{"compound": "TiC", "space_group": "Fm3̄m", "system": "Iᵢ, I takes a site of C and pushes that atom out, under 1 bar of I2, if no compound forms", "method": "PBEsol on rescaled r²SCAN geometries", "remark": "not checked against measurements; the small cell strains the interstitial, raising its energy", "common logarithm of the equilibrium I-to-host atom ratio in solid solution at 100 °C": -126.2, "common logarithm of the equilibrium I-to-host atom ratio in solid solution at 400 °C": -71.9, "common logarithm of the equilibrium I-to-host atom ratio in solid solution at 800 °C": -46.7}
{"compound": "Ni", "space_group": "Fm-3m", "system": "interstitial I, ferromagnetic, I takes a site of Ni and pushes that atom out, under 1 bar of I2, if no compound forms", "method": "PBEsol on rescaled RPBE geometries", "remark": "not checked against measurements; the lowest interstitial has a host atom off its site, which may take a high barrier to reach; in the undisturbed crystal it would dissolve less, bind to vacancies more strongly and perhaps move faster; the small cell strains the interstitial, raising its energy", "common logarithm of the equilibrium I-to-host atom ratio in solid solution at 100 °C": -92.8, "common logarithm of the equilibrium I-to-host atom ratio in solid solution at 400 °C": -52.9, "common logarithm of the equilibrium I-to-host atom ratio in solid solution at 800 °C": -34.3}
{"compound": "TiAlN₂", "space_group": "I4₁/amd", "system": "Iᵢ, I takes a site of N and pushes that atom out, under 1 bar of I2, if no compound forms", "method": "DFT (r2SCAN)", "remark": "not checked against measurements; the small cell strains the interstitial, raising its energy", "common logarithm of the equilibrium I-to-host atom ratio in solid solution at 100 °C": -202.6, "common logarithm of the equilibrium I-to-host atom ratio in solid solution at 400 °C": -114.6, "common logarithm of the equilibrium I-to-host atom ratio in solid solution at 800 °C": -73.7}
{"compound": "Mo", "space_group": "Im-3m", "system": "I trapped at a vacancy, vacancies in equilibrium, under 1 bar of I2, if no compound forms", "method": "DFT (r2SCAN)", "remark": "not checked against measurements", "common logarithm of the equilibrium I-to-host atom ratio in solid solution at 100 °C": -53.5, "common logarithm of the equilibrium I-to-host atom ratio in solid solution at 400 °C": -31.8, "common logarithm of the equilibrium I-to-host atom ratio in solid solution at 800 °C": -21.7}